{"formula": "1T-NbTe2", "case": "-1.5% uniaxial strain along [1-100]", "xc": "rev-vdW-DF2", "near-Fermi-level density of states (DOS, window half-width ≈ 0.2 eV) [states/eV per atom]": 0.690, "average Fermi velocity [10⁵ m/s]": 4.221, "strain energy [meV atom⁻¹]": 1.672, "longitudinal stress in uniaxial tension (+) or compression (−) [GPa]": -1.325}
{"formula": "Hf2SnVSe8", "sg": "P3m1, No. 156", "xc": "MS1", "calculated bandgap [eV]": 0.00}
{"formula": "Ta2V2CN", "sg": "P-3m1", "xc": "DFT (PBEsol)", "lowest q = 0 optical phonon frequency ν_opt (minus sign if imaginary) [cm^-1]": 87.07, "300 K lattice-scattering resistivity in the basal plane [μΩ cm]": 22.25, "phonon-limited resistivity along the c axis at 300 K [μΩ cm]": 23.41, "λ_ep": 0.372, "electron mean free path λ (300 K) [nm]": 6.569}
{"formula": "KLa2RuO6", "sg": "C2/m", "xc": "SevenNet-l3i5 (machine-learned potential)", "remark": "not the ground state; without LO-TO splitting", "maximum zone-center phonon frequency (no LO-TO splitting) [cm^-1]": 635}
{"formula": "La6Sb2BiAs3", "sg": "C2, No. 5", "xc": "DFT (r2SCAN)", "near-Fermi-level density of states (DOS, window half-width ≈ 0.4 eV) [states/eV per atom]": 0.119, "max. Γ phonon freq. (computed cell) [cm^-1]": 153.9, "alloy formation enthalpy from the Immm parent compounds La3SbAs2 and La3SbBi2 [meV atom⁻¹]": 11.02}
{"formula": "MgS", "sg": "P4_2/mnm, No. 136", "xc": "DD-r²SCANH", "calculated smallest direct gap [eV]": 5.581}
{"formula": "Hf2ZrSnSe4S4", "sg": "C2/m, No. 12", "xc": "vdW-DF", "near-Fermi-level density of states (DOS, window half-width ≈ 0.4 eV) [states/eV per atom]": 0.190}
{"formula": "Mg2Hg2ZnS5", "sg": "R3m, No. 160", "xc": "r²SCAN+D4", "calculated smallest direct gap [eV]": 1.233}
{"formula": "TaNi3Al2", "sg": "P4/mmm", "xc": "SevenNet-0 (machine-learned potential)", "mean atomic volume [Å3/atom]": 12.8}
{"formula": "BeCN2", "sg": "I-4m2, No. 119", "case": "+2% uniaxial strain along [001], other dimensions held", "xc": "DFT (PBEsol)", "lowest q = 0 optical phonon frequency ν_opt (minus sign if imaginary) [cm^-1]": 354.6}
{"formula": "CoGa2", "sg": "P4/mmm, No. 123", "xc": "DFT (r2SCAN)", "density [g/cc]": 7.514, "mean nearest-neighbour distance [Å]": 2.429, "cell parameter a [Å]": 4.087, "length of lattice vector c [Å]": 2.624, "avg. NN distance at the Ga site (15 neighbors) [Å]": 3.070}
{"formula": "Ni3PtN", "sg": "Pm-3m, No. 221", "xc": "DFT (PBEsol)", "E_form [eV per atom]": -0.04}
{"formula": "Bi2AsS", "sg": "R-3m", "xc": "optB88-vdW", "near-Fermi-level density of states (DOS, window half-width ≈ 0.2 eV) [states/eV per atom]": 0.560, "average Fermi velocity [10⁵ m/s]": 8.130}
{"formula": "WMoPtAl", "sg": "F-43m, No. 216", "xc": "BEEF-vdW", "mean atomic volume [Å3/atom]": 15.6}
{"formula": "Li2PtO3", "sg": "C2/m", "xc": "DFT (PBEsol)", "Hill-averaged shear modulus G_H [GPa]": 51.15, "aggregate Young's modulus Y (VRH) [GPa]": 133.2, "VRH Poisson's ratio": 0.302, "isotropic aggregate V_P [km s⁻¹]": 4.845, "transverse elastic wave velocity in the polycrystal [km s⁻¹]": 2.579}
{"formula": "Ta2Mo3N5", "sg": "P-6m2", "xc": "DFT (PBEsol)", "mean atomic volume [Å3/atom]": 10.2}
{"formula": "PbSe2", "sg": "I4/mcm", "case": "+1.5% biaxial strain in the (001) plane", "xc": "vdW-DF3-opt2", "lowest q = 0 optical phonon frequency ν_opt (minus sign if imaginary) [cm^-1]": -32.90}
{"formula": "MgCdZn2S4", "sg": "Cm, No. 8", "case": "+1.6% biaxial strain in the (001) plane", "xc": "DFT (PBEsol)", "strain energy [meV atom⁻¹]": 2.850, "average in-plane stress (σ_xx + σ_yy)/2 (tensile > 0) [GPa]": 1.328}
{"formula": "Ag5Cu", "sg": "P4/mmm, No. 123", "xc": "WC", "calculated bandgap [eV]": 0.00}
{"formula": "Ag5BrI4", "sg": "I4/mmm", "case": "-1% biaxial strain in the (110) plane", "xc": "DFT (r2SCAN)", "cell parameter a [Å]": 4.303, "length of lattice vector c [Å]": 29.87, "density [g/cc]": 6.770, "mean nearest-neighbour distance [Å]": 2.931, "shortest bond length from Br to its first coordination sphere [Å]": 2.862, "longest Br–X distance (X = first-shell neighbor) [Å]": 3.074}
{"formula": "LiC2HO2", "sg": "P-1, No. 2", "case": "-1.5% uniaxial strain along [100]", "xc": "HISS", "calculated bandgap [eV]": 4.92}
{"formula": "LiCuInAlTe4", "sg": "I-4, No. 82", "case": "+2% uniaxial strain along [110]", "xc": "DFT (PBEsol)", "mean atomic volume [Å3/atom]": 29.5}
{"formula": "BaSrLa4Zn2O10", "sg": "I422, No. 97", "xc": "hybrid DFT (HSE06)", "calculated bandgap [eV]": 4.74}
{"formula": "Ba2Lu2Ag2SeS5", "sg": "Cm", "xc": "MACE-MPA-0 (machine-learned potential)", "mean atomic volume [Å3/atom]": 24.8}